DFT results

| formula | system | theory | interatomic distance r(Ge-Ge) for the bond to the departing group [Å] | magnitude of the unstable-mode frequency [cm⁻¹] |
|---|---|---|---|---|
| the second transition state in the aqueous oxidation of the Ge-Ge bond of Ge(OGeH3)(GeH3)2-GeH3 (a cluster model of germanium under its native oxide) by HO2⁻ | 3 further explicit waters, etchant at 1 mol/L, multistep oxidation; at this point: Ge-O forms, Ge-Ge breaks and O-O breaks | B3LYP-D4/C-PCM | 2.660 | 499 |